formula & symmetry & theory & main component V$_{zz}$ of the EFG tensor at P [×10²¹ V/m²] & η$_{Q}$(P) & main component V$_{zz}$ of the EFG tensor at Cl [×10²¹ V/m²] & η$_{Q}$(Cl) & modulus of the chlorine nuclear quadrupole coupling e²Qq/h [MHz] & highest NQR transition frequency for Cl [MHz] \\
\hline
Hg3Cd3P2Cl6 & P-3m1 & r2SCAN+rVV10 & -0.67 & 0.00 & 7.52 & 0.94 & 14.9 & 8.45 \\